| Compound | Symmetry | Functional | Hole mass (harmonic mean over directions) [m_e] |
|---|---|---|---|
| trigonal BaNa₂S₂ | No. 164 | DFT-r2SCAN | 1.076 |
| tetragonal AgAl₂CuS₄ | No. 82 | DFT-r2SCAN | 1.103 |